Calculated properties

Calculations on AsPS3 (space group Ima2, orthorhombic) with r2SCAN and r2SCAN+rVV10 (remark: signs depend on the cell's orientation) yield an electronic contribution to the Pockels coefficient r33 of 7.25 pm/V, an electronic contribution to the Pockels coefficient r42 of -0.68 pm/V, an electronic contribution to the Pockels coefficient r51 of -0.37 pm/V, an electronic contribution to the Pockels coefficient r23 of -0.64 pm/V and an electronic contribution to the Pockels coefficient r13 of -0.23 pm/V.

With DFT-r2SCAN, we obtain for defect chalcopyrite zinc gallium selenide (space group I-4, tetragonal) (remark: signs depend on the cell's orientation) an electronic contribution to the Pockels coefficient r41 of -3.13 pm/V, an electronic contribution to the Pockels coefficient r63 of -3.20 pm/V, an electronic contribution to the Pockels coefficient r51 of 0.26 pm/V and an electronic contribution to the Pockels coefficient r13 of 0.27 pm/V.

Calculations on YHfF7 (space group P2_1, monoclinic) with DFT-r2SCAN (remark: signs depend on the cell's orientation) yield an electronic contribution to the Pockels coefficient r22 of 0.01 pm/V, an electronic contribution to the Pockels coefficient r32 of 0.02 pm/V, an electronic contribution to the Pockels coefficient r12 of 0.00 pm/V, an electronic contribution to the Pockels coefficient r43 of 0.02 pm/V, an electronic contribution to the Pockels coefficient r52 of 0.03 pm/V and an electronic contribution to the Pockels coefficient r61 of 0.00 pm/V.

With DFT-r2SCAN, we obtain for Zr3Ni4Bi4 (space group I-42m, tetragonal) (remark: signs depend on the cell's orientation) an electronic contribution to the Pockels coefficient r41 of 2.49 pm/V and an electronic contribution to the Pockels coefficient r63 of 2.43 pm/V.

Calculations on LiNbO3-type lithium tantalate with DFT-r2SCAN (remark: signs depend on the cell's orientation) yield an electronic contribution to the Pockels coefficient r33 of 2.60 pm/V, an electronic contribution to the Pockels coefficient r51 of 0.46 pm/V, an electronic contribution to the Pockels coefficient r13 of 0.46 pm/V and an electronic contribution to the Pockels coefficient r22 of -0.08 pm/V.

With DFT-r2SCAN, we obtain for BaCa(CO3)2 (space group P321) (remark: signs depend on the cell's orientation) an electronic contribution to the Pockels coefficient r11 of 0.29 pm/V and an electronic contribution to the Pockels coefficient r41 of 0.00 pm/V.

Calculations on LaGaSe2 (space group Cm, monoclinic) with r2SCAN and r2SCAN+rVV10 (remark: signs depend on the cell's orientation) yield an electronic contribution to the Pockels coefficient r33 of 1.94 pm/V, an electronic contribution to the Pockels coefficient r23 of -1.09 pm/V, an electronic contribution to the Pockels coefficient r13 of -0.80 pm/V, an electronic contribution to the Pockels coefficient r21 of -0.22 pm/V, an electronic contribution to the Pockels coefficient r11 of -0.21 pm/V and an electronic contribution to the Pockels coefficient r31 of -0.17 pm/V.

With r2SCAN and r2SCAN+rVV10, we obtain for Cd3BeTe4 (space group I-42m, tetragonal) (remark: signs depend on the cell's orientation) an electronic contribution to the Pockels coefficient r41 of 3.32 pm/V and an electronic contribution to the Pockels coefficient r63 of 3.24 pm/V.

With r2SCAN and r2SCAN+rVV10, we obtain for Ga2TeSe2 (space group I4_1md, tetragonal) (remark: signs depend on the cell's orientation) an electronic contribution to the Pockels coefficient r33 of -1.61 pm/V, an electronic contribution to the Pockels coefficient r13 of 0.35 pm/V and an electronic contribution to the Pockels coefficient r51 of 0.38 pm/V.

Calculations on lithium peroxide (space group P-62m, hexagonal) with DFT-r2SCAN (remark: signs depend on the cell's orientation) yield an electronic contribution to the Pockels coefficient r11 of 0.27 pm/V.

With DFT-r2SCAN, we obtain for zinc-blende boron phosphide (remark: signs depend on the cell's orientation) an electronic contribution to the Pockels coefficient r41 of 0.54 pm/V.

Calculations on Ba2BiInS5 (space group Cmc2_1, orthorhombic) with r2SCAN and r2SCAN+rVV10 (remark: signs depend on the cell's orientation) yield an electronic contribution to the Pockels coefficient r51 of 0.56 pm/V, an electronic contribution to the Pockels coefficient r33 of -0.33 pm/V, an electronic contribution to the Pockels coefficient r42 of -0.52 pm/V, an electronic contribution to the Pockels coefficient r23 of -0.50 pm/V and an electronic contribution to the Pockels coefficient r13 of 0.46 pm/V.

With DFT-r2SCAN, we obtain for GaAl2(PO4)3 (space group C2) (remark: signs depend on the cell's orientation) an electronic contribution to the Pockels coefficient r12 of -0.37 pm/V, an electronic contribution to the Pockels coefficient r41 of -0.16 pm/V, an electronic contribution to the Pockels coefficient r61 of -0.38 pm/V, an electronic contribution to the Pockels coefficient r63 of -0.16 pm/V, an electronic contribution to the Pockels coefficient r52 of -0.15 pm/V and an electronic contribution to the Pockels coefficient r22 of 0.33 pm/V.

With DFT-r2SCAN, we obtain for Na2ZnSi3O8 (space group P2_1, monoclinic) (remark: signs depend on the cell's orientation) an electronic contribution to the Pockels coefficient r32 of -0.10 pm/V, an electronic contribution to the Pockels coefficient r12 of -0.06 pm/V, an electronic contribution to the Pockels coefficient r61 of -0.05 pm/V, an electronic contribution to the Pockels coefficient r22 of 0.01 pm/V, an electronic contribution to the Pockels coefficient r52 of -0.05 pm/V and an electronic contribution to the Pockels coefficient r41 of -0.05 pm/V.

Calculations on HgCd3Te4 (space group I-42m) with r2SCAN and r2SCAN+rVV10 (remark: signs depend on the cell's orientation) yield an electronic contribution to the Pockels coefficient r63 of 7.13 pm/V and an electronic contribution to the Pockels coefficient r41 of 7.16 pm/V.

With DFT-r2SCAN, we obtain for In3AlN4 (space group Cm) (remark: signs depend on the cell's orientation) an electronic contribution to the Pockels coefficient r21 of -1.75 pm/V, an electronic contribution to the Pockels coefficient r33 of -2.08 pm/V, an electronic contribution to the Pockels coefficient r23 of -1.85 pm/V, an electronic contribution to the Pockels coefficient r62 of -1.69 pm/V, an electronic contribution to the Pockels coefficient r13 of 1.12 pm/V and an electronic contribution to the Pockels coefficient r42 of -1.82 pm/V.